Simulation summary

| formula | space group | system | theory | result |
|---|---|---|---|---|
| IrCo₇ | #187 | under biaxial strain of -1.5% in the (0001) plane | DFT (PBEsol) | lattice constant a 2.492 Å; lattice constant c 16.11 Å; density 11.59 g/cm³; mean distance to the nearest neighbour 2.436 Å; shortest distance from Ir to its first shell of neighbours 2.492 Å; longest distance from Ir to its first shell of neighbours 2.600 Å |
| Lu2CoNi2B6 | Cmmm | - | DFT (PBE) | lattice constant a 7.643 Å; lattice constant b 8.528 Å; lattice constant c 3.415 Å |
| CaTiO₂Se | #123 | - | DFT (PBE) | lattice constant a 3.932 Å; lattice constant c 5.225 Å; density 4.088 g/cm³; mean distance to the nearest neighbour 2.258 Å |
| Sn₄S₇Se | #6 | under uniaxial strain of +1.5% in the [100] direction | PBE+D3(BJ) | lattice constant a 6.481 Å; lattice constant b 3.677 Å; lattice constant c 11.63 Å; density 4.663 g/cm³; mean distance to the nearest neighbour 2.595 Å; shortest distance from Sn to its first shell of neighbours 2.584 Å |